HfRh6Al5 (Cmmm), (010) surface, 6.3 Å film; r2SCAN meta-GGA; mean distance to the nearest neighbour: 2.597 Å; distance between the film's outermost nuclei: 4.390 Å; shortest distance between two atoms: 2.568 Å
DyCo2Si2 (I4/mmm), (100) surface, 7.7 Å film; DFT (PBEsol); mean distance to the nearest neighbour: 2.356 Å; distance between the film's outermost nuclei: 5.974 Å; shortest distance between two atoms: 2.192 Å